Calculated properties

We ran DFT (PBEsol) on CaAgGe in P6_3/mmc (remark: doubtful) and found that its density of states within about 0.2 eV of the Fermi level is 0.430 states/eV per atom.

When CaGaH5 in P2_1 (under biaxial strain of +1% in the (001) plane) is calculated with r2SCAN meta-GGA, the longest distance from H to its first shell of neighbours is 2.568 Å and the strain normal to the (001) plane is -0.780 %.